First-principles data

Task: estimate the HISS result for an O vacancy with added 2 F near the interface of SiO2 on Si0.75Ge0.25(001) strained to Si (located in Si₀.₇₅Ge₀.₂₅, interface 1 at a distance of 0.3 Å) (remark: one site in one model; one charge is only metastable; includes a wider rearrangement of the stack; the same calculation in HSE06 missed its lab check).
Answer: Fermi level position above the Si₀.₇₅Ge₀.₂₅ VBM where the stable charge state changes between +2 and 0 -0.61 eV and Fermi level position above the Si₀.₇₅Ge₀.₂₅ VBM where the stable charge state changes between +1 and 0 -1.28 eV